compound; system; method; remark; log10 of the permeability in mol/(m s Pa) (that cell's, dilute gas, 200 °C); log10 of the permeability in mol/(m s Pa) (that cell's, dilute gas, 400 °C); log10 of the permeability in mol/(m s Pa) (that cell's, dilute gas, 900 °C)
glassy SiO₂ of low density; one Xe atom, at the migration bottleneck of one glass model, inside a ring with 9 Si and 9 O members, centred 2.69 Å from the nearest atom before gas insertion, tightest contact 3.06 Å from guest Xe to host O; transition-state theory on r2SCAN+rVV10; "not checked against measurements; the glass is a bond-switching model; the top is approximate, as no saddle converged; uncertain by an order of magnitude or more; a real film may be far more permeable"; -17.4; -16.4; -15.4